Computed values

compound, space group, case, functional, remark, highest-frequency Γ mode without LO–TO splitting [1/cm]
Rb2TiCl4Br2, I4/mmm, -, r²SCAN, without LO-TO splitting, 333
Zr6NiGa2, P-62m, under 2 GPa, GGA-PBEsol, without LO-TO splitting, 228
YRh4CuGa2, P4/mmm, -, GGA-PBEsol, without LO-TO splitting, 252
Cr3N, P6322, "(0001) biaxial strain, ε = -4.5%", PET-OMat-S (machine-learned potential), without LO-TO splitting, 726
MnIr, Pmma, -, GGA-PBEsol, not the ground state; doubtful; without LO-TO splitting, 280
PdNiAuIn, Pmmm, "-3% biaxial strain in the (001) plane, other dimensions held", HSE03, without LO-TO splitting, 227
In4AlP3Sb2, Imm2, at 2 GPa, HSE06, without LO-TO splitting, 381
TaGaSeCl4, C2, -, r²SCAN, without LO-TO splitting, 356